| Formula | Symmetry | Theory | Result |
|---|---|---|---|
| tetragonal lithium scandium oxide | No. 141 | r2SCAN | frequency of the highest optical mode at q = 0 neglecting LO–TO splitting 524 1/cm; frequency of the most intense Raman mode in the 120–400 cm⁻¹ range 237 1/cm; Raman efficiency of the most intense line between 120 and 400 cm⁻¹ 41.4 10⁻⁹ per cm and steradian; Raman area ratio A_peak/A_total (strongest peak within 120–400 cm⁻¹ over full spectrum) 15 %; combined scattering efficiency of all Raman peaks from 120 to 400 cm⁻¹ (longitudinal optical phonons omitted) 88.0 10⁻⁹ per cm and steradian |
| monoclinic nickel(II) pyrovanadate | No. 14 | r2SCAN+U | frequency of the highest optical mode at q = 0 neglecting LO–TO splitting 972 1/cm |
| rhombohedral ErLa3O6 | No. 148 | r2SCAN | frequency of the highest optical mode at q = 0 neglecting LO–TO splitting 567 1/cm; frequency of the most intense Raman mode in the 120–400 cm⁻¹ range 284 1/cm; Raman efficiency of the most intense line between 120 and 400 cm⁻¹ 153.9 10⁻⁹ per cm and steradian; Raman area ratio A_peak/A_total (strongest peak within 120–400 cm⁻¹ over full spectrum) 29 %; combined scattering efficiency of all Raman peaks from 120 to 400 cm⁻¹ (longitudinal optical phonons omitted) 478.2 10⁻⁹ per cm and steradian |
| tetragonal Au4BaGa4 | No. 137 | r2SCAN | frequency of the highest optical mode at q = 0 neglecting LO–TO splitting 189 1/cm; wavenumber of the softest optical phonon -20 1/cm |
| YGa4 | Imma | r2SCAN | frequency of the highest optical mode at q = 0 neglecting LO–TO splitting 207 1/cm; wavenumber of the softest optical phonon 59 1/cm; vibrational frequency of yttrium moving in phase with its own copies 142 1/cm |